DFT results

## beta-Si3N4 (P63/m), C atom occupying a Si lattice site paired with a C atom occupying a Si lattice site, charge -2, Cs symmetry, local vibrational mode: the 3rd highest of 3 found about its light atoms, in a phonon gap
HSE06 at r²SCAN's lattice results
remark: its lab check passed, but had no case like this; further local modes may be missing; may lie within the host's longitudinal optical band
harmonic vibrational frequency (84-site supercell, single k-point): 769 cm⁻¹

## CHNH* → HCN* + H* on Al/Co-terminated CoAl(110)
RPBE//rev-vdW-DF2 results
remark: may include the slab's own magnetism
activation barrier relative to the adsorbed reactant: 1.27 eV

## elementary step CH3N(CH2)CH3* + O* → CH3N(CH)CH3* + OH* on W(110)
rev-vdW-DF2 results
remark: this method missed its lab check
ETS − EIS, with the reactants adsorbed separately as the initial state: 1.35 eV

## adsorbate-free Co(0001), surface Co atom (bonded to 9 Co, and to 2 C of the adsorbate; 0.2 Å above the adsorbate-free surface's top heavy atom) beside reacted EtI (split into C2H5 (on Co) and I (on Co)), at a coverage of 1.19/nm²
RPBE ΔSCF on r²SCAN+rVV10 geometries results
remark: its lab check passed, but had no case like this; its calibration, in a metal, may not carry over; other products may be lower; about the mean of a spin-split line
Co 2p3/2 binding energy (referenced to the Fermi level, calibrated to one measured line): 778.18 eV

## dissociation of adsorbed N2H4 into 2 adsorbed NH2 on Mo(110) at a Cp precoverage of 2.3 nm⁻², 1.75 nm² cell
RPBE//rev-vdW-DF2 results
remark: not checked against measurements
ΔE_rxn (species adsorbed separately): -2.75 eV

## monoclinic (P21/c) ZrO2 with Al on 12.5% of the cation sites and compensating vacancies on 3.12% of the O sites, with the dopants filling adjacent cation planes in turn, normal to the polar phase's b axis, stress-free, Zr28Al4O62 cell
GGA-PBEsol results
remark: not checked against measurements
shortest edge length of the pseudo-cubic unit cell: 5.111 angstrom
intermediate pseudo-cubic cell parameter: 5.146 angstrom
longest pseudocubic lattice parameter: 5.305 angstrom

## gas-phase reaction [ZnMe(OiPr)]2 → 2 ZnMe(OiPr)
CCSD(T)//PBE0-D3(BJ) results
remark: not checked against measurements
298 K dissociation enthalpy: 171.4 kJ/mol

## gaseous SiMeEt, name: ethyl(methyl)silicon
ωB97M-V//ωB97X-D3(BJ) results
remark: not checked against measurements
ionization energy without geometry relaxation: 8.07 eV
adiabatic IP: 7.64 eV
vertical electron affinity: 0.24 eV
negative-ion vertical detachment energy: 0.43 eV

## ligand-exchange equilibrium [Ni(H2O)6]²⁺ + C6H15NO3 ⇌ [Ni(C6H15NO3)(H2O)2]²⁺ + 4 H2O in water, ligand, in any protonation state: triethanolamine
ωB97M-V/C-PCM//B3LYP-D4 with no outer waters results
remark: the same calculation in ωB97M-V/SMD missed its lab check
log10 of the stability constant at 25 °C: 12.0

## wurtzite CdSe (P63mc), S atom occupying a Se lattice site, under the most favourable growth conditions for the dopant, Δμ_S = -0.12 eV and Δμ_Se = 0 eV relative to the elemental phases
r²SCAN+rVV10 with HSE06 band edges results
remark: not checked against measurements
formation energy E_f of the defect with charge 0 for a Fermi level at the top of the valence band: 0.03 eV
defect formation energy with EF halfway between the VBM and CBM: 0.03 eV

## gaseous SbHBr, name: bromohydridoantimony
ωB97X-D3(BJ) results
Hirshfeld charge on Sb: 0.22 e
Hirshfeld charge on H: -0.06 e
Hirshfeld charge on Br: -0.17 e
spin population (Hirshfeld) of the antimony atom: 0.89
spin population (Hirshfeld) of the hydrogen atom: 0.02
spin population (Hirshfeld) of the bromine atom: 0.09

## AlH2Br⁻(g) → AlH2(g) + Br⁻(g)
ωB97M-V//ωB97X-D3(BJ) results
remark: not checked against measurements
energy of dissociation at 0 K: 1.80 eV